HSE06 on r2SCAN geometries gives a Ga atom (neighbours O at 1.82, 1.87, 1.88 and 1.89 Å; nearest metal Zn at 3.10 Å; 2.37 Å from the defect) at interstitial H (charge +1; as a hydroxyl; nearest metals Ga at 2.4 Å, Zn at 2.5 Å, Ga at 2.7 Å, Ga at 3.4 Å and Zn at 3.5 Å) in amorphous InGaZnO4 of low density (5.24 g/cm³) (remark: such values missed their lab check; a learned potential made the glass) a ⁷¹Ga quadrupolar coupling constant C_Q of 12.1 MHz and an EFG asymmetry parameter η of 0.70.